Computed values

Ti₂TaNbC₄ (I4/mmm, no. 139), neutral Ti vacancy (V_{Ti}), 32-atom cell, from the pure elements; HSE06 (remark: doubtful: it includes the strain energy of another functional's geometry); E_form 6.97 eV
La2RuPt3P4 (P-4m2), neutral P interstitial, 30-atom cell, from the pure elements; HSE06 (remark: doubtful: it includes the strain energy of another functional's geometry); E_form 1.47 eV